Computed values

DFT (r2SCAN) predicts that Cu2KH3 (Cmcm) has a magnitude of the Cu quadrupole coupling constant of 39.4 MHz and a highest Cu NQR frequency of 22.8 MHz. r²SCAN+U+rVV10 gives Mn2Tl3LiBr9 (P-3m1) a mean atoms-in-molecules (AIM) basin volume for Li of 3.6 Å³, a mean atoms-in-molecules (AIM) basin volume for Tl of 32.3 Å³, a mean atoms-in-molecules (AIM) basin volume for Mn of 11.0 Å³ and a mean atoms-in-molecules (AIM) basin volume for Br of 33.4 Å³.